First-principles data

| Compound | Symmetry | Method | Remark | Result |
|---|---|---|---|---|
| w-boron arsenide | - | an optimally tuned hybrid (PBE-based, with a spin-orbit correction) | - | calculated direct–fundamental bandgap difference (optimally tuned hybrid functional) 1.17 eV |
| CuGa₂F₇ (copper gallium fluoride) | C2/c | an optimally tuned hybrid (PBE-based, with a spin-orbit correction) | - | calculated direct–fundamental bandgap difference (optimally tuned hybrid functional) 0.00 eV |
| KTl2LaS3 | P21/m | an optimally tuned hybrid (PBE-based, with a spin-orbit correction) | - | calculated direct–fundamental bandgap difference (optimally tuned hybrid functional) 0.20 eV |
| CaCd2P2 | P-3m1 | an optimally tuned hybrid (PBE-based, with a spin-orbit correction) | - | calculated direct–fundamental bandgap difference (optimally tuned hybrid functional) 0.00 eV |
| Li2Cd3Cl8 | C2/m | an optimally tuned hybrid (PBE-based, with a spin-orbit correction) | - | calculated direct–fundamental bandgap difference (optimally tuned hybrid functional) 0.16 eV |
| HgZnTe₂ (mercury zinc telluride) | I4̄2d | an optimally tuned hybrid (PBE-based, with a spin-orbit correction) | - | calculated direct–fundamental bandgap difference (optimally tuned hybrid functional) 0.00 eV |
| Ba₂SrTe₃ (barium strontium telluride) | Immm | an optimally tuned hybrid (PBE-based, with a spin-orbit correction) | - | calculated direct–fundamental bandgap difference (optimally tuned hybrid functional) 0.53 eV |
| Ge1 Hf1 Nb1 O16 Sm1 Zr4 | P222₁ | an optimally tuned hybrid (PBE-based) | 4f levels left out | calculated direct–fundamental bandgap difference (optimally tuned hybrid functional) 0.00 eV; optimally tuned α_SR 24.7 %; spread of the Wannier function used for tuning 1.14 Å² |
| Zn4In2As3I5 | Pmm2 | an optimally tuned hybrid (PBE-based, with a spin-orbit correction) | - | calculated direct–fundamental bandgap difference (optimally tuned hybrid functional) 0.00 eV |
| InGa3N4 | Pmn21 | an optimally tuned hybrid (PBE-based, with a spin-orbit correction) | - | calculated direct–fundamental bandgap difference (optimally tuned hybrid functional) 0.00 eV |
| Ag1 Ca1 F1 Te1 | P4/nmm | an optimally tuned hybrid (PBE-based, with a spin-orbit correction) | - | calculated direct–fundamental bandgap difference (optimally tuned hybrid functional) 0.00 eV |
| Cd1 Ge1 Te2 | P3m1 | an optimally tuned hybrid (PBE-based, with a spin-orbit correction) | - | calculated direct–fundamental bandgap difference (optimally tuned hybrid functional) 0.31 eV |
| PdSeS | P212121 | an optimally tuned hybrid (PBE-based, with a spin-orbit correction) | - | calculated direct–fundamental bandgap difference (optimally tuned hybrid functional) 0.74 eV |
| AgScO₂ (silver scandium oxide) | Pna2₁ | an optimally tuned hybrid (PBE-based, with a spin-orbit correction) | - | calculated direct–fundamental bandgap difference (optimally tuned hybrid functional) 0.28 eV |
| HgAsP | R3m | an optimally tuned hybrid (PBE-based, with a spin-orbit correction) | - | calculated direct–fundamental bandgap difference (optimally tuned hybrid functional) 0.62 eV |
| BeI2 | Ibam | an optimally tuned hybrid (PBE-based, with a spin-orbit correction) | - | calculated direct–fundamental bandgap difference (optimally tuned hybrid functional) 0.08 eV |
| Sc3GaO6 | R-3 | an optimally tuned hybrid (PBE-based, with a spin-orbit correction) | - | calculated direct–fundamental bandgap difference (optimally tuned hybrid functional) 0.11 eV |
| SrLu₂O₄ (strontium lutetium oxide) | Cmcm | an optimally tuned hybrid (PBE-based, with a spin-orbit correction) | - | calculated direct–fundamental bandgap difference (optimally tuned hybrid functional) 0.12 eV |
| ScAl₂N₃ (scandium aluminum nitride) | Pmn2₁ | an optimally tuned hybrid (PBE-based) | - | calculated direct–fundamental bandgap difference (optimally tuned hybrid functional) 0.44 eV; optimally tuned α_SR 23.0 %; spread of the Wannier function used for tuning 1.54 Å² |
| B4 Hg3 O10 Sr1 | P1 | an optimally tuned hybrid (PBE-based, with a spin-orbit correction) | - | calculated direct–fundamental bandgap difference (optimally tuned hybrid functional) 0.04 eV |
| MgSc2O4 | Fd-3m | an optimally tuned hybrid (PBE-based) | - | calculated direct–fundamental bandgap difference (optimally tuned hybrid functional) 0.00 eV; optimally tuned α_SR 28.9 %; spread of the Wannier function used for tuning 1.05 Å² |
| Hf3 K2 O8 | P2₁/m | an optimally tuned hybrid (PBE-based, with a spin-orbit correction) | - | calculated direct–fundamental bandgap difference (optimally tuned hybrid functional) 0.00 eV |
| AlC2P | I-42d | an optimally tuned hybrid (PBE-based) | - | calculated direct–fundamental bandgap difference (optimally tuned hybrid functional) 0.00 eV; optimally tuned α_SR 23.9 %; spread of the Wannier function used for tuning 1.36 Å² |
| ScAl₃N₄ (scandium aluminum nitride) | Pmn2₁ | an optimally tuned hybrid (PBE-based) | - | calculated direct–fundamental bandgap difference (optimally tuned hybrid functional) 0.00 eV; optimally tuned α_SR 25.2 %; spread of the Wannier function used for tuning 1.50 Å² |